Within DFT (PBEsol), the Sr5Sn4O13 member of the Ruddlesden-Popper homologous series (zero-stress Cmc2_1 structure, axes as in the ideal tetragonal RP cell, a ≤ b) (remark: not checked against measurements) is found to have a ⟨B–X–B⟩ angle (B = octahedral cation, X = bridging anion) of 156.7 deg and a greatest deviation of any interaxial angle from 90° of 0.1 deg.

Within r2SCAN+rVV10, Ruddlesden-Popper Ca5Ti4O13 (stress-free, space group Cmc21, the ideal Ruddlesden-Popper cell's axes a ≤ b) (remark: not checked against measurements) is found to have a ⟨B–X–B⟩ angle (B = octahedral cation, X = bridging anion) of 155.2 deg and a greatest deviation of any interaxial angle from 90° of 0.7 deg.

a perovskite (CaTiO3)_8 cell with Ti occupying 1 of the Ca positions and 1 more left vacant (minimum-energy configuration among those tried, full stress relaxation, space group 25, pseudocubic axes a ≤ b ≤ c) was studied in r2SCAN+rVV10 (remark: not checked against measurements; the perovskite cell's tilts and polarity may come from its cation order), where its ⟨B–X–B⟩ angle (B = octahedral cation, X = bridging anion) equals 149.7 deg.

perovskite CaTiO3 with 1 La for Ca and 1 Al for Ti in 8 formula units (one quasi-random cell, stress-free, space group P1, pseudocubic axes a ≤ b ≤ c) was studied in r2SCAN+rVV10 (remark: not checked against measurements; the perovskite cell's tilts and polarity may come from its cation order), where its ⟨B–X–B⟩ angle (B = octahedral cation, X = bridging anion) equals 156.4 deg and its greatest deviation of any interaxial angle from 90° equals 0.5 deg.